compound & case & method & remark & bond dissociation energy at 0 K [eV] \\
\hline
the gas-phase dissociation Ru(PF3)5 → Ru(PF3)4 + PF3 & - & ωB97M-V//ωB97X-D3(BJ) & not checked against measurements & 1.84 \\
gas-phase dissociation La(allyl)3 → La(allyl)2 + allyl & - & B2GP-PLYP-D3(BJ)//ωB97X-D3(BJ) & not checked against measurements & 3.12 \\
gas-phase dissociation CoH(iPr-amd) → Co(iPr-amd) + H & iPr-amd: N,N'-diisopropylacetamidinato & ωB97M-V//ωB97X-D3(BJ) & not checked against measurements & 3.10 \\
reaction VCl3(NiPr2)(g) → VCl3(g) + NiPr2(g) & - & B2GP-PLYP-D3(BJ)//ωB97X-D3(BJ) & not checked against measurements; spin-contaminated & 2.38 \\
gas-phase dissociation MgCp(vinyl) → Mg(vinyl) + Cp & - & B2GP-PLYP-D3(BJ)//ωB97X-D3(BJ) & not checked against measurements & 3.64 \\
gas-phase dissociation Mo(vtms)(CO)5 → Mo(CO)5 + SiMe3(vinyl) & vtms: vinyltrimethylsilane & B2GP-PLYP-D3(BJ)//ωB97X-D3(BJ) & not checked against measurements & 1.39 \\
gas-phase dissociation ZrCl3(hmds) → ZrCl2(hmds) + Cl & hmds: bis(trimethylsilyl)amido & PBE0-D3(BJ)//ωB97X-D3(BJ) & not checked against measurements & 4.94 \\
gas-phase dissociation Zr(OMe)4(NCMe) → Zr(OMe)3(NCMe) + OCH3 & NCMe: acetonitrile & r2SCAN-D4//ωB97X-D3(BJ) & not checked against measurements & 3.81 \\
gas-phase dissociation CoCp(NCMe) → CoCp + MeCN & NCMe: acetonitrile & r2SCAN-D4//ωB97X-D3(BJ) & not checked against measurements; a ground state's spin is unsure & 1.98 \\
gas-phase InCl2(hfac) → InCl2 + hfac & hfac: hexafluoroacetylacetonato & ωB97M-V//ωB97X-D3(BJ) & not checked against measurements & 3.78 \\
gas-phase dissociation GeMe(OMe)2 → Ge(OMe)2 + CH3 & - & CCSD(T)//ωB97X-D3(BJ) & not checked against measurements & 0.96 \\
gas-phase dissociation NbF4(NHtBu) → NbF4 + NHtBu & - & B2GP-PLYP-D3(BJ)//ωB97X-D3(BJ) & not checked against measurements & 3.48 \\